Simulation summary

At the r2SCAN meta-GGA level, Se substituting for B in NaPt3B (space group P6/mmm) (25% Se) shows a density of states within about 0.4 eV of the Fermi energy of 0.316 states/eV per atom.